Calculated properties

r2SCAN on HSE06 geometries gives Ag on Si's site in 3C-SiC (F-43m) (3C polytype, charge -1, spin 1, about C3v symmetry, nucleus: C with 3 Si at 1.81 Å and 1 Ag at 2.12 Å, 3.52 Å from the atom with the most spin) a net spin within the atom's Voronoi cell of 0.029 electrons.
PBEsol on HSE06 geometries predicts that a complex of a calcium-on-hafnium substitution and a titanium-on-hafnium substitution in monoclinic hafnia (charge -1, spin 1/2, about C1 symmetry, nucleus: Hf with 7 O at 2.02 to 2.28 Å, 2.15 Å from the atom with the most spin) (remark: this charge is never the stable one) has a net spin within the atom's Voronoi cell of -0.001 electrons.
DD-PBE0 on HSE06 geometries predicts that a complex of a substitutional gold dopant and an interstitial vanadium atom in diamond cubic silicon (Fd-3m) (charge +2, spin 1, about C2v symmetry, nucleus: Si with 4 Si at 2.34 to 2.35 Å, 4.8 Å from the atom with the most spin, mean of 2 alike) has a net spin within the atom's Voronoi cell of 0.020 electrons.
DD-PBE0 on HSE06 geometries gives vanadium (V, which isn't a vacancy) on Zr's site in monoclinic ZrO2 (P21/c) (charge -1, spin 1, about C1 symmetry, nucleus: Zr with 7 O at 2.08 to 2.27 Å, 3.42 Å from the atom with the most spin) a net spin within the atom's Voronoi cell of 0.002 electrons.
HSE06 hybrid DFT gives a complex of the gallium vacancy and an interstitial hydrogen atom in zinc-blende gallium(III) phosphide (charge 0, spin 1, about C3v symmetry, nucleus: Ga with 4 P at 2.34 to 2.37 Å, 2.34 Å from the atom with the most spin, mean of 3 alike) a net spin within the atom's Voronoi cell of 0.003 electrons, an integrated s spin density inside the atomic PAW sphere of -0.003 electrons, a site-projected net spin of p character (PAW sphere) of -0.004 electrons and a Nd↑ − Nd↓ in the atom's PAW sphere of 0.007 electrons.
DD-PBE0 on HSE06 geometries gives a platinum-on-hafnium substitution in ordered Hf0.5Zr0.5O2 (Pc) (polar orthorhombic phase, Hf and Zr in alternate (001) planes, charge -1, spin 1/2, about C1 symmetry, nucleus: Pt with 5 O at 2.02 to 2.20 Å, part of the defect and with the most spin) a net spin within the atom's Voronoi cell of 0.655 electrons.
DD-PBE0 on HSE06 geometries predicts that a substitutional gold dopant in diamond-cubic germanium (Fd-3m) (at the measured lattice, charge 0, spin 1/2, about Cs symmetry, nucleus: Ge with 4 Ge at 2.45 to 2.49 Å, 4.55 Å from the atom with the most spin, mean of 2 alike) (remark: sensitive to the k-mesh) has a net spin within the atom's Voronoi cell of 0.015 electrons.
HSE06 hybrid DFT gives a vanadium-on-silicon substitution in sinoite (disilicon dinitride oxide) (charge -2, spin 3/2, about C1 symmetry, nucleus: Si with 1 O at 1.64 Å and 3 N at 1.65 to 1.76 Å, 3.28 Å from the atom with the most spin) a net spin within the atom's Voronoi cell of 0.012 electrons, an integrated s spin density inside the atomic PAW sphere of 0.005 electrons, a site-projected net spin of p character (PAW sphere) of 0.005 electrons and a Nd↑ − Nd↓ in the atom's PAW sphere of 0.002 electrons.
PBEsol on HSE06 geometries predicts that Al on La's site in hexagonal La2O3 (P-3m1) (charge -1, spin 1/2, about Cs symmetry, nucleus: La with 7 O at 2.35 to 2.70 Å, 8.62 Å from the atom with the most spin) (remark: the cell is far too small for this state) has a net spin within the atom's Voronoi cell of 0.005 electrons.
HSE06 hybrid DFT gives a substitutional technetium dopant in cubic diamond (carbon) (charge +1, spin 1, about Td symmetry, nucleus: Tc with 12 C at 1.84 to 2.58 Å, part of the defect and with the most spin) a net spin within the atom's Voronoi cell of 1.580 electrons, an integrated s spin density inside the atomic PAW sphere of 0.012 electrons, a site-projected net spin of p character (PAW sphere) of -0.005 electrons, a Nd↑ − Nd↓ in the atom's PAW sphere of 1.516 electrons and a f-orbital spin population in the atom's PAW sphere of -0.001 electrons.
r2SCAN on HSE06 geometries predicts that Mn on Ga's site next to interstitial Li in wurtzite GaN (P63mc) (charge 0, spin 5/2, about Cs symmetry, nucleus: Ga with 4 N at 1.91 to 1.97 Å, 3.04 Å from the atom with the most spin) has a net spin within the atom's Voronoi cell of 0.009 electrons.
r2SCAN on HSE06 geometries gives a complex of a boron-on-gallium substitution and the gallium vacancy in zinc-blende gallium(III) arsenide (charge -2, spin 1/2, about Cs symmetry, nucleus: Ga with 4 As at 2.45 to 2.49 Å, 6.1 Å from the atom with the most spin, mean of 2 alike) a net spin within the atom's Voronoi cell of 0.019 electrons.
PBEsol on HSE06 geometries predicts that a complex of a boron-on-aluminum substitution and a zirconium-on-aluminum substitution in wurtzite aluminum nitride (P63mc) (charge -1, spin 1, about Cs symmetry, nucleus: Zr with 5 N at 2.13 to 2.60 Å, part of the defect and with the most spin) (remark: sensitive to the k-mesh) has a net spin within the atom's Voronoi cell of 0.882 electrons.
DD-PBE0 on HSE06 geometries predicts that a complex of an antimony-on-tin substitution and a zinc-on-tin substitution in rutile stannic oxide (charge 0, spin 1/2, about Cs symmetry, nucleus: Sn with 6 O at 2.06 to 2.08 Å, 4.8 Å from the atom with the most spin, mean of 2 alike) has a net spin within the atom's Voronoi cell of 0.000 electrons.